* rhombohedral NaBa4Lu3H6O6 (R-3): a fit to the RPA's screening (on r2SCAN's bands) screening parameter 1.31 Å⁻¹